HgAlBr4 [P-1] / r2SCAN+rVV10 / effective electron mass at 5° to the [01−1] direction: 0.52 m_0 / effective electron mass at 21° to the [1−10] direction: 1.9 m_0 / electron mass 21° off the a-axis: 3.5 m_0